DFT results

According to r2SCAN meta-GGA, NbCoGa (P6̄2m, hexagonal) has a number of 4p electrons per gallium atom in filled states of 2.4 and a band center ε_4p − EF of occupied Ga states of -3.53 eV. At the r²SCAN+rVV10 level, C₂H₄LiO₅P (P2₁/c, monoclinic) shows a number of 2p electrons per oxygen atom in filled states of 4.9 and a VBM-referenced center of mass of the occupied O 2p partial DOS of -2.82 eV. According to r²SCAN+rVV10, La₄SiTe₂S (P2/m, monoclinic) has a number of 5s electrons per tellurium atom in filled states of 1.6, a band center ε_5s − EF of occupied Te states of -11.81 eV, a number of 5p electrons per tellurium atom in filled states of 4.4, a band center ε_5p − EF of occupied Te states of -3.52 eV, a number of 3p electrons per sulfur atom in filled states of 4.6 and a band center ε_3p − EF of occupied S states of -4.44 eV. At the r2SCAN meta-GGA level, RbLiBeF₄ (P6₃, hexagonal) shows a number of 4p electrons per rubidium atom in filled states of 5.9, a VBM-referenced center of mass of the occupied Rb 4p partial DOS of -6.46 eV, a number of 2p electrons per fluorine atom in filled states of 5.7 and a VBM-referenced center of mass of the occupied F 2p partial DOS of -1.19 eV.